[DFT (PBEsol)] amorphous SiO2 with 4.1 OH/nm², band of the symmetric Si-O stretch of O bonded to two Si (mixed with the motion of the slab's own bonds; rock of CH2 bonded to C and Si; one mode per cell) at the reacting site before the step O-H* + O-Si(nPr)Cl2* → (O)2Si(nPr)Cl* + HCl (earlier: Si(nPr)Cl3 binds at O-H and loses Cl as HCl), 1.5 nm² cell (remark: such values missed their lab check in r2SCAN+rVV10; one small patch, and a learned potential made the glass; less sure, as it couples to atoms that were held): harmonic wavenumber = 697 1/cm
[DFT (PBEsol)] Ru(0001), with a quarter layer of O in hcp hollows (2×2), band of the symmetric Si-C stretch of CH3 bonded to Si (one mode per cell) at the reacting site after the step SiMe3(NMe2) → SiMe3* + NMe2*, 1.0 nm² cell (remark: such values missed their lab check in r2SCAN+rVV10; the product may have lower forms): harmonic wavenumber = 614 1/cm
[r2SCAN+rVV10] (0001) face of beta-Si3N4 carrying 6.0 NH2 sites and 6.0 NH sites per nm², band of the N-H stretch of weakly hydrogen-bonded NH bonded to Hf and Si (one mode per cell) at the reacting site before the step N-Hf(NH2)(NEtMe)2* + NH3 → N-Hf(NH2)2(NEtMe)* + HNEtMe (earlier: Hf(NEtMe)4 binds at N-H and loses NEtMe as HNEtMe, then NH3 replaces the grafted group's NEtMe with NH2, releasing HNEtMe), 1.5 nm² cell (remark: such values missed their lab check in r2SCAN+rVV10): harmonic wavenumber = 3521 1/cm, harmonic frequency with H replaced by D = 2573 1/cm
[DFT (PBEsol)] otherwise clean Si0.75Ge0.25(001)-2×1, band of the bend of SiH bonded to three Si (2 modes per cell) at the reacting site before the step Cl* + H* → HCl(g) (at neighbouring atoms of two dimers in one row (Si-Cl and Si-H)), 2.4 nm² cell: ω_harm (intensity-weighted mean) = 577 1/cm